Simulation summary

Within rev-vdW-DF2, tetragonal BaInGa$_{3}$ (space group #119) (biaxial ε$_{∥}$ = +3%, (001) plane) is found to have an average volume per atom of 25.3 Å³/atom.
Within SCAN, trigonal Pb$_{2}$SnS$_{2}$Te (space group #164) ([0001] axis strained uniaxially by -1.2%) is found to have an average volume per atom of 28.1 Å³/atom.
rhombohedral HgPb$_{3}$Se$_{3}$Te (space group #160) was studied in MACE-MPA-0 (machine-learned potential), where its average volume per atom equals 34.6 Å³/atom.
rhombohedral Cd$_{4}$MgS$_{4}$Se (space group #160) (biaxial ε$_{∥}$ = +1.6%, (11$\bar{2}$0) plane) was studied in r²SCAN+D3(BJ), where its average volume per atom equals 25.5 Å³/atom.